Calculated properties

compound & space group & case & method & remark & result \\
\hline
aqueous reaction H14N6Si4 (SMILES N[Si]1(N)N[SiH2]N[SiH2]N[SiH2]N1) + H2O → Si(OH)(NH2)2(NHSiH2NHSiH2NHSiH2NH2) & - & undissociated molecules at 1 mol/L in pure water, no explicit solvent & ωB97M-V/SMD//B3LYP-D4 & checked against only a few measurements & ΔG of reaction (25 °C) -17.8 kJ mol⁻¹; electronic energy of reaction -52.7 kJ mol⁻¹ \\
isolated W adatom on Cu(100) covered with 0.25 ML of S & - & - & r²SCAN+rVV10 & the adatom is metastable, as it's lower once it enters or rearranges the surface; the added element's arrangement is assumed & closest S separation at the energetically most favourable adsorption site 2.24 angstrom; adsorption height at the most stable site, measured from the clean surface's topmost atom 0.17 angstrom; Bader charge in the ground-state adsorption site 1.15 e; absolute value of the Hirshfeld-projected spin moment on the adatom, most stable site 0.00 μ_B \\
H out-diffusion at the Mo(100) surface & - & the most weakly bound atom of an adsorbed layer of 10.1 H atoms/nm² (8 per cell), with the others left on the surface, from its most stable site up to 2.15 Å deep to that on the surface & BEEF-vdW on rescaled rev-vdW-DF2 geometries & not checked against measurements; the saddle leads to a state with another adatom moved & overall energy barrier without zero-point correction 0.01 eV \\
zinc-blende GaAs & F-43m & Sn on Ga's site next to a vacancy of Ga, charge -1, spin 1/2, about C1 symmetry, nucleus: Sn with 4 As at 2.58 to 2.61 Å, part of the defect, 4.6 Å from the atom with the most spin & HSE06 hybrid DFT & probably depends on the cell's size; sensitive to the k-mesh & N↑ − N↓ in the atom's Voronoi cell 0.000 electrons \\